First-principles data

With GGA-PBEsol, we obtain for a substitutional P impurity at the B site in c-boron nitride (charge state +2) an isotropic on-site force constant of P of 54.2 eV/Å². With HSE, we obtain for a substitutional P impurity at the In site in bixbyite indium(III) oxide (In site with C2 symmetry, charge state +2) a P self-force constant along the softest principal axis of 47.1 eV/Å², an intermediate principal on-site spring constant k_mid of phosphorus of 51.1 eV/Å² and a P self-force constant along the stiffest principal axis of 63.9 eV/Å². Calculations on a substitutional P impurity at the Zn site in indium gallium zinc oxide (ZnInGaO4) in R3m (ordered model, q = +3) with HSE (remark: its small supercell probably lowers the symmetry) yield a P self-force constant along the softest principal axis of 50.6 eV/Å², an intermediate principal on-site spring constant k_mid of phosphorus of 61.5 eV/Å² and a P self-force constant along the stiffest principal axis of 61.9 eV/Å². Calculations on a substitutional P impurity at the Hf site in m-hafnia (q = -1, P displaced from the lattice site after relaxation) with r²SCAN yield a P self-force constant along the softest principal axis of 22.4 eV/Å², an intermediate principal on-site spring constant k_mid of phosphorus of 28.0 eV/Å² and a P self-force constant along the stiffest principal axis of 31.0 eV/Å². Calculations on a substitutional P impurity at the N site in wurtzite indium(III) nitride in P63mc (uncharged) with r²SCAN yield a P self-force constant along the softest principal axis of 14.4 eV/Å², an intermediate principal on-site spring constant k_mid of phosphorus of 14.6 eV/Å² and a P self-force constant along the stiffest principal axis of 14.6 eV/Å². With GGA-PBEsol, we obtain for a substitutional P impurity at the Sb site in aluminum antimonide (AlSb) in F-43m (uncharged) an isotropic on-site force constant of P of 9.1 eV/Å². With HSE, we obtain for a P interstitial defect in zincblende GeSi (ordered model, q = +1) (remark: from a small supercell, whose images affect the defect strongly; rough, as an atom is too loosely held to be harmonic) a P self-force constant along the softest principal axis of 5.2 eV/Å², an intermediate principal on-site spring constant k_mid of phosphorus of 7.0 eV/Å² and a P self-force constant along the stiffest principal axis of 7.0 eV/Å². With HSE, we obtain for a substitutional P impurity at the O site in corundum-type gallium(III) oxide (charge state -1) a P self-force constant along the softest principal axis of 14.2 eV/Å², an intermediate principal on-site spring constant k_mid of phosphorus of 26.7 eV/Å² and a P self-force constant along the stiffest principal axis of 33.9 eV/Å².